GGA-PBEsol predicts that a (001)-oriented surface of La3GeS2 [Immm] (6.3 Å thick film) has an electronic density of states near the Fermi level (within about 0.2 eV) of 0.514 states/eV per atom.
LDA predicts that the (100) surface of ZrIr2In [I4/mmm] (6.4 Å film) has an electronic density of states near the Fermi level (within about 0.2 eV) of 0.851 states/eV per atom.
r²SCAN predicts that the (110) surface of Ta5Mo4 [I4/mmm] (6.8 Å film) has an electronic density of states near the Fermi level (within about 0.2 eV) of 0.878 states/eV per atom.
vdW-DF3-opt1 gives a (110)-oriented surface of Pt5Cu [C2/m] (10.7 Å thick film) an electronic density of states near the Fermi level (within about 0.2 eV) of 1.332 states/eV per atom.
LDA+SOC gives NpAsTe [P4/nmm] an electronic density of states near the Fermi level (within about 0.2 eV) of 2.182 states/eV per atom, a maximum site-projected spin moment of 3.005 Bohr magnetons and a largest single-atom μ_orb (magnitude) of 3.409 Bohr magnetons.
LDA gives a free-standing 2D crystal of TiTe [P4/nmm] (2-layer) an electronic density of states near the Fermi level (within about 0.2 eV) of 0.901 states/eV per atom.
r²SCAN predicts that HfZr2C3 [I4/mmm] has an electronic density of states near the Fermi level (within about 0.2 eV) of 0.121 states/eV per atom.
HSE gives the (001) surface of Pt3Sn2 [Pnma] (8.8 Å film) (remark: doubtful) an electronic density of states near the Fermi level (within about 0.2 eV) of 0.432 states/eV per atom.
r²SCAN predicts that the (110) surface of Ti3RhPt2 [P4/mmm] (8.0 Å film) has an electronic density of states near the Fermi level (within about 0.2 eV) of 1.127 states/eV per atom.
r²SCAN gives the (010) surface of Ba6PN2 [C2/m] (6.2 Å film) an electronic density of states near the Fermi level (within about 0.2 eV) of 0.449 states/eV per atom.
LDA predicts that the (110) surface of HfPt2Au [P4/mmm] (4.9 Å film) (remark: doubtful) has an electronic density of states near the Fermi level (within about 0.2 eV) of 0.384 states/eV per atom.
HSE gives the (10-10) surface of Y2ZrRh3 [P-3m1] (8.2 Å film) an electronic density of states near the Fermi level (within about 0.2 eV) of 0.392 states/eV per atom.
r²SCAN predicts that a (100)-oriented surface of BaLaAu4 [I-4m2] (4.2 Å thick film) has an electronic density of states near the Fermi level (within about 0.2 eV) of 0.594 states/eV per atom.
GGA-PBEsol predicts that the (100) surface of SrRuFeGe2 [I-4m2] (4.1 Å film) has an electronic density of states near the Fermi level (within about 0.2 eV) of 0.823 states/eV per atom, a spin polarisation near the Fermi level of -28.60 % and a maximum site-projected spin moment of 2.326 Bohr magnetons.
HSE gives the (100) surface of PtAu [Cmmm] (6.9 Å film) an electronic density of states near the Fermi level (within about 0.2 eV) of 0.408 states/eV per atom.
GGA-PBEsol predicts that the (110) surface of NbNiCuAl [F-43m] (4.2 Å film) has an electronic density of states near the Fermi level (within about 0.2 eV) of 1.039 states/eV per atom.
HSE gives Ir4CoAl5 [P4/mmm] an electronic density of states near the Fermi level (within about 0.2 eV) of 0.153 states/eV per atom, a spin polarisation near the Fermi level of 38.53 % and a maximum site-projected spin moment of 1.261 Bohr magnetons.
r²SCAN predicts that HfIrSn [F-43m] has an electronic density of states near the Fermi level (within about 0.2 eV) of 1.210 states/eV per atom and an average Fermi velocity of 2.835 10⁵ m/s.
r²SCAN gives a (10-10)-oriented surface of Sr2RhGa6 [P-3m1] (5.2 Å thick film) an electronic density of states near the Fermi level (within about 0.2 eV) of 0.413 states/eV per atom.
AM05 gives a (110)-oriented slab of Fe4CoAl (t ≈ 8 Å, outermost Al atoms replaced with In) an electronic density of states near the Fermi level (within about 0.2 eV) of 0.844 states/eV per atom, a spin polarisation near the Fermi level of -40.45 % and a maximum site-projected spin moment of 2.706 Bohr magnetons.
r²SCAN gives a (11-20)-oriented surface of IrCu3 [R-3m] (5.2 Å thick film) (remark: doubtful) an electronic density of states near the Fermi level (within about 0.2 eV) of 0.765 states/eV per atom.
LDA gives a (110)-oriented surface of ScAuAgGa [F-43m] (4.6 Å thick film) an electronic density of states near the Fermi level (within about 0.2 eV) of 0.539 states/eV per atom.
v2-sregTM gives the (001) surface of ScHfZr2 [Pnma] (6.4 Å film) an electronic density of states near the Fermi level (within about 0.2 eV) of 1.092 states/eV per atom.
HSE gives a (110)-oriented surface of CoCuAl2 [Fm-3m] (4.1 Å thick film) an electronic density of states near the Fermi level (within about 0.2 eV) of 0.341 states/eV per atom.